DFT results

We ran r2SCAN meta-GGA on TiNi4Ir (F-43m) and found that its Ni–Ni nearest-neighbor distance is 2.31 angstrom, its distance between the nearest nickel and iridium atoms is 2.72 angstrom and its distance between the nearest titanium and nickel atoms is 2.72 angstrom.
When Sc₃Te₂Se (C2/m, No. 12) is calculated with r2SCAN meta-GGA, the distance between the nearest scandium and selenium atoms is 2.68 angstrom and the distance between the nearest scandium and tellurium atoms is 2.88 angstrom.
When YMn₄P₂ (P4₂/mnm, No. 136) is calculated with r2SCAN meta-GGA, the distance between the nearest manganese and phosphorus atoms is 2.39 angstrom and the distance between the nearest yttrium and phosphorus atoms is 2.89 angstrom.
When C12H8N6 (P21/c) is calculated with r2SCAN+rVV10, the distance between the nearest carbon and hydrogen atoms is 1.08 angstrom, the N–N nearest-neighbor distance is 1.31 angstrom, the distance between the nearest carbon and nitrogen atoms is 1.34 angstrom and the C–C nearest-neighbor distance is 1.39 angstrom.
When BaAu₁₁Ge (C2/m, No. 12) is calculated with r2SCAN meta-GGA, the distance between the nearest gold and germanium atoms is 2.55 angstrom, the Au–Au nearest-neighbor distance is 2.78 angstrom and the distance between the nearest barium and gold atoms is 3.45 angstrom.
We ran r2SCAN meta-GGA on NiRh5S8 (F-43m) and found that its distance between the nearest nickel and sulfur atoms is 2.19 angstrom and its distance between the nearest rhodium and sulfur atoms is 2.25 angstrom.
We ran r2SCAN+U+rVV10 on KTl2CrCl6 (P21/c) and found that its distance between the nearest chromium and chlorine atoms is 2.36 angstrom, its distance between the nearest potassium and chlorine atoms is 2.98 angstrom and its distance between the nearest thallium and chlorine atoms is 3.15 angstrom.
When Ca₂Rh₄ZnAs₃ (P4̄m2, No. 115) is calculated with r2SCAN meta-GGA, the distance between the nearest rhodium and arsenic atoms is 2.37 angstrom, the distance between the nearest rhodium and zinc atoms is 2.47 angstrom and the distance between the nearest calcium and rhodium atoms is 3.16 angstrom.
We ran r2SCAN+rVV10 on CaH2Cl6 (C2/c) and found that its distance between the nearest hydrogen and chlorine atoms is 1.32 angstrom, its Cl–Cl nearest-neighbor distance is 2.02 angstrom and its distance between the nearest calcium and chlorine atoms is 2.71 angstrom.
When Sr3ScSn6 (R-3c) is calculated with r2SCAN meta-GGA, the Sn–Sn nearest-neighbor distance is 2.84 angstrom, the distance between the nearest scandium and tin atoms is 3.07 angstrom and the distance between the nearest strontium and tin atoms is 3.35 angstrom.
We ran r2SCAN meta-GGA on Ti2MoSi6 (C222) and found that its Si–Si nearest-neighbor distance is 2.52 angstrom, its distance between the nearest titanium and silicon atoms is 2.55 angstrom and its distance between the nearest molybdenum and silicon atoms is 2.57 angstrom.
We ran r2SCAN meta-GGA on YMg14Bi (Amm2) and found that its Mg–Mg nearest-neighbor distance is 3.12 angstrom and its distance between the nearest yttrium and bismuth atoms is 3.17 angstrom.
When Pu2SeS2 (Immm) is calculated with r2SCAN+rVV10, the distance between the nearest plutonium and sulfur atoms is 2.78 angstrom and the distance between the nearest plutonium and selenium atoms is 2.93 angstrom.
We ran r2SCAN+rVV10 on Rb₃K₂TlBr₆ (C2/m, No. 12) and found that its distance between the nearest potassium and bromine atoms is 3.28 angstrom, its distance between the nearest thallium and bromine atoms is 3.32 angstrom and its distance between the nearest rubidium and bromine atoms is 3.38 angstrom.
We ran r2SCAN meta-GGA on Pd₅Sb (Cmmm, No. 65) and found that its distance between the nearest palladium and antimony atoms is 2.75 angstrom and its Pd–Pd nearest-neighbor distance is 2.76 angstrom.
We ran r2SCAN meta-GGA on La₂Rh₃ZnP₄ (P4̄m2, No. 115) and found that its distance between the nearest rhodium and phosphorus atoms is 2.36 angstrom, its distance between the nearest zinc and phosphorus atoms is 2.51 angstrom and its distance between the nearest lanthanum and phosphorus atoms is 3.15 angstrom.
When LiAu₆In (P6̄m2, No. 187) is calculated with r2SCAN meta-GGA, the Au–Au nearest-neighbor distance is 2.85 angstrom, the distance between the nearest gold and indium atoms is 2.90 angstrom and the distance between the nearest lithium and gold atoms is 2.90 angstrom.
When KTlPtF₆ (P3̄1c, No. 163) is calculated with r2SCAN meta-GGA, the distance between the nearest platinum and fluorine atoms is 1.95 angstrom, the distance between the nearest potassium and fluorine atoms is 2.69 angstrom and the distance between the nearest thallium and fluorine atoms is 2.74 angstrom.
When Sr3Si5 (P-62m) is calculated with r2SCAN meta-GGA, the Si–Si nearest-neighbor distance is 2.37 angstrom and the distance between the nearest strontium and silicon atoms is 3.29 angstrom.
We ran r2SCAN meta-GGA on NiBiAs (P2₁/c, No. 14) and found that its distance between the nearest nickel and arsenic atoms is 2.35 angstrom and its distance between the nearest nickel and bismuth atoms is 2.72 angstrom.
We ran r2SCAN+rVV10 on Ta₂PdSe₂S₄ (C2/m, No. 12) and found that its distance between the nearest palladium and sulfur atoms is 2.34 angstrom, its distance between the nearest palladium and selenium atoms is 2.46 angstrom and its distance between the nearest tantalum and sulfur atoms is 2.48 angstrom.
When Gd₁₁Ni₄In₉ (Cmmm, No. 65) is calculated with r2SCAN meta-GGA, the distance between the nearest gadolinium and nickel atoms is 2.77 angstrom, the distance between the nearest nickel and indium atoms is 2.93 angstrom and the distance between the nearest gadolinium and indium atoms is 3.16 angstrom.
When KBi₃O₄I₂ (Amm2, No. 38) is calculated with r2SCAN meta-GGA, the distance between the nearest bismuth and oxygen atoms is 2.21 angstrom, the distance between the nearest potassium and oxygen atoms is 2.69 angstrom, the distance between the nearest potassium and iodine atoms is 3.47 angstrom and the distance between the nearest bismuth and iodine atoms is 3.57 angstrom.
We ran r2SCAN meta-GGA on VFe₃Ir₁₂ (P4/mmm, No. 123) and found that its distance between the nearest iron and iridium atoms is 2.67 angstrom, its Ir–Ir nearest-neighbor distance is 2.67 angstrom and its distance between the nearest vanadium and iridium atoms is 2.67 angstrom.
We ran r2SCAN+U on Cs2NaCoO4 (P21/m) and found that its distance between the nearest cobalt and oxygen atoms is 1.68 angstrom, its distance between the nearest sodium and oxygen atoms is 2.30 angstrom and its distance between the nearest cesium and oxygen atoms is 3.03 angstrom.
When Ba₁₂Au₆Sb (Im3̄, No. 204) is calculated with r2SCAN meta-GGA, the Au–Au nearest-neighbor distance is 2.94 angstrom, the distance between the nearest barium and gold atoms is 3.20 angstrom and the distance between the nearest barium and antimony atoms is 4.08 angstrom.
When YTiFe₁₀ (Pmmm, No. 47) is calculated with r2SCAN meta-GGA, the Fe–Fe nearest-neighbor distance is 2.42 angstrom, the distance between the nearest titanium and iron atoms is 2.73 angstrom and the distance between the nearest yttrium and iron atoms is 2.92 angstrom.
When PbPuO₄ (Pbcm, No. 57) is calculated with r2SCAN+U, the distance between the nearest plutonium and oxygen atoms is 1.84 angstrom and the distance between the nearest lead and oxygen atoms is 2.46 angstrom.
We ran r2SCAN+U on SrCuRuO5 (C2/c) and found that its distance between the nearest copper and oxygen atoms is 1.87 angstrom, its distance between the nearest ruthenium and oxygen atoms is 1.90 angstrom and its distance between the nearest strontium and oxygen atoms is 2.52 angstrom.
We ran r2SCAN+rVV10 on Ga₂TeS₂ (I4₁md, No. 109) and found that its distance between the nearest gallium and sulfur atoms is 2.29 angstrom and its distance between the nearest gallium and tellurium atoms is 2.56 angstrom.
When CsBaLaCl₆ (P3̄1c, No. 163) is calculated with r2SCAN+rVV10, the distance between the nearest lanthanum and chlorine atoms is 2.79 angstrom, the distance between the nearest barium and chlorine atoms is 3.06 angstrom and the distance between the nearest cesium and chlorine atoms is 3.43 angstrom.
When Y3Ni4Cu2 (C2/m) is calculated with r2SCAN meta-GGA, the distance between the nearest nickel and copper atoms is 2.41 angstrom and the distance between the nearest yttrium and nickel atoms is 2.73 angstrom.